Computed values

SrZnSb (strontium zinc antimonide) (C2/m), 121Sb Mössbauer spectrum by r²SCAN+rVV10 => Sb Mössbauer isomer shift with respect to InSb 1.08 mm/s, quadrupolar coupling constant at the Sb nucleus -3.24 mm/s, V$_{zz}$ at the Sb nucleus 7.38 ×10²¹ V/m², Sb-site field-gradient asymmetry parameter 0.41
half-Heusler HfRhSb, 121Sb Mössbauer spectrum by r²SCAN => Sb Mössbauer isomer shift with respect to InSb 2.73 mm/s, quadrupolar coupling constant at the Sb nucleus 0.00 mm/s
As$_{4}$SbY$_{5}$ (I4/m), 121Sb Mössbauer spectrum by r²SCAN+rVV10 => Sb Mössbauer isomer shift with respect to InSb 1.42 mm/s, quadrupolar coupling constant at the Sb nucleus 1.25 mm/s, V$_{zz}$ at the Sb nucleus -2.85 ×10²¹ V/m², Sb-site field-gradient asymmetry parameter 0.00
TlSbH2F8 (C2/m), 121Sb Mössbauer spectrum by r²SCAN+rVV10 => Sb Mössbauer isomer shift with respect to InSb 9.90 mm/s, quadrupolar coupling constant at the Sb nucleus 1.26 mm/s, V$_{zz}$ at the Sb nucleus -2.88 ×10²¹ V/m², Sb-site field-gradient asymmetry parameter 0.28
CuSb$_{2}$ (copper antimonide) (P$\bar{3}$m1), 121Sb Mössbauer spectrum by r²SCAN+rVV10 => Sb Mössbauer isomer shift with respect to InSb -2.28 mm/s, quadrupolar coupling constant at the Sb nucleus -5.07 mm/s, V$_{zz}$ at the Sb nucleus 11.6 ×10²¹ V/m², Sb-site field-gradient asymmetry parameter 0.00
Cs$_{5}$OSb (Immm), 121Sb Mössbauer spectrum by r²SCAN+rVV10 => Sb Mössbauer isomer shift with respect to InSb 0.68 mm/s, quadrupolar coupling constant at the Sb nucleus -4.05 mm/s, V$_{zz}$ at the Sb nucleus 9.24 ×10²¹ V/m², Sb-site field-gradient asymmetry parameter 0.40
GeHf$_{2}$Sb (P6$_{3}$/mmc), 121Sb Mössbauer spectrum by r²SCAN => Sb Mössbauer isomer shift with respect to InSb 1.72 mm/s, quadrupolar coupling constant at the Sb nucleus 1.10 mm/s, V$_{zz}$ at the Sb nucleus -2.51 ×10²¹ V/m², Sb-site field-gradient asymmetry parameter 0.00
Li$_{3}$Pd$_{4}$Sb (lithium palladium antimonide) (I4/mmm), 121Sb Mössbauer spectrum by r²SCAN => Sb Mössbauer isomer shift with respect to InSb 2.37 mm/s, quadrupolar coupling constant at the Sb nucleus -2.35 mm/s, V$_{zz}$ at the Sb nucleus 5.37 ×10²¹ V/m², Sb-site field-gradient asymmetry parameter 0.00
La$_{6}$S$_{2}$SbSe$_{3}$ (C2/m), 121Sb Mössbauer spectrum by r²SCAN+rVV10 => Sb Mössbauer isomer shift with respect to InSb 1.12 mm/s, quadrupolar coupling constant at the Sb nucleus -0.49 mm/s, V$_{zz}$ at the Sb nucleus 1.11 ×10²¹ V/m², Sb-site field-gradient asymmetry parameter 0.15
PRuSb (P2$_{1}$/c), 121Sb Mössbauer spectrum by r²SCAN => Sb Mössbauer isomer shift with respect to InSb -1.00 mm/s, quadrupolar coupling constant at the Sb nucleus -9.58 mm/s, V$_{zz}$ at the Sb nucleus 21.9 ×10²¹ V/m², Sb-site field-gradient asymmetry parameter 0.81
BaF$_{12}$Sb$_{2}$ (P$\bar{1}$), 121Sb Mössbauer spectrum by r²SCAN+rVV10 => Sb Mössbauer isomer shift with respect to InSb 9.85 mm/s, quadrupolar coupling constant at the Sb nucleus -1.28 mm/s, V$_{zz}$ at the Sb nucleus 2.92 ×10²¹ V/m², Sb-site field-gradient asymmetry parameter 0.86
ISbTe (C2/m), 121Sb Mössbauer spectrum by r²SCAN+rVV10 => Sb Mössbauer isomer shift with respect to InSb -5.92 mm/s, quadrupolar coupling constant at the Sb nucleus 6.88 mm/s, V$_{zz}$ at the Sb nucleus -15.7 ×10²¹ V/m², Sb-site field-gradient asymmetry parameter 0.11